At the r2SCAN+rVV10 level, monoclinic (P21/c) Hf0.5Zr0.5O2 with C on 1.56% of the anion sites and compensating vacancies on 1.56% of the O sites (stress-free, one quasi-random Hf16Zr16CO62 cell) shows a tr(ε^S)/3 (static, relative) of 18.4, a minimum principal value of the static relative permittivity tensor at fixed strain of 15.6, an ε2^S (static, ε1^S ≤ ε2^S ≤ ε3^S, principal values) of 19.3 and a largest principal static relative permittivity ε^S of 20.4. According to r2SCAN+rVV10 with HSE06 band edges, Mn_Pb in rock-salt lead selenide in Fm-3m (with the pure elements as reservoirs) (remark: not checked against measurements) has a defect formation energy with EF halfway between the VBM and CBM of -0.17 eV and a most stable charge state with the Fermi level at midgap of 0.00 e.